DFT results

HgLiPO4 (Pnma) was studied in DFT (PBEsol), where its E_form equals -1.82 eV per atom.